First-principles data

PBEsol on HSE06 geometries predicts that substitutional Al on the Hf site paired with substitutional Ta on the Hf site in ordered Hf0.5Zr0.5O2 (space group Pc) (polar orthorhombic phase, Hf and Zr in alternate (001) planes, charge +1, spin 1/2, about C1 symmetry, nucleus: Hf with 7 O at 2.02 to 2.47 Å, 2.47 Å from the atom with the most spin) (remark: the isotropic part lacks core polarization) has a ¹⁷⁷Hf isotropic hyperfine parameter a_iso of -8.41 MHz and a ¹⁷⁷Hf dipolar HFC A_dip (A∥ = A_iso + 2A_dip) of 0.38 MHz.
r2SCAN on HSE06 geometries predicts that substitutional Si on the Hf site paired with a vacancy on the O sublattice in hafnium dioxide (space group Pca21) (charge -1, spin 1/2, on the O site with 3 Hf at a mean 2.10 Å, about C1 symmetry, nucleus: Hf with 7 O at 2.07 to 2.26 Å, 3.15 Å from the atom with the most spin) (remark: the electron may be partly the host's own; the isotropic part lacks core polarization) has a ¹⁷⁷Hf isotropic hyperfine parameter a_iso of -5.15 MHz and a ¹⁷⁷Hf dipolar HFC A_dip (A∥ = A_iso + 2A_dip) of 2.07 MHz.